Within r2SCAN, (001) cleavage of bismuth oxyselenide (No. 139) (anti-ThCr2Si2-type structure, cut between atomic planes 1.81 Å apart, with Se outermost on one side and Bi on the other) (remark: on a k-mesh that may miss the band edges) is found to have a computed energy gap E_g with the separation across the cleavage plane rigidly increased by 0.15 Å of 0.64 eV, a computed energy gap E_g with the separation across the cleavage plane rigidly increased by 0.3 Å of 0.42 eV, a computed energy gap E_g with the separation across the cleavage plane rigidly increased by 0.45 Å of 0.19 eV, a computed energy gap E_g with the separation across the cleavage plane rigidly increased by 0.6 Å of 0.00 eV, a computed energy gap E_g with the separation across the cleavage plane rigidly increased by 0.8 Å of 0.00 eV and a computed energy gap E_g with the separation across the cleavage plane rigidly increased by 0.91 Å of 0.00 eV. Within r2SCAN, beryllium monoxide (No. 186) (wurtzite-type, stretched along [10-10] with transverse and shear stresses relaxed to zero) (remark: on a k-mesh that may miss the band edges) is found to have a computed energy gap E_g at tensile strain ε = 12.5% of 7.21 eV, a computed energy gap E_g at tensile strain ε = 13.2% of 7.13 eV, a computed energy gap E_g at tensile strain ε = 14.1% of 7.04 eV, a computed energy gap E_g at tensile strain ε = 14.6% of 6.99 eV, a computed energy gap E_g at tensile strain ε = 14.8% of 6.98 eV and a computed energy gap E_g at tensile strain ε = 15% of 6.96 eV.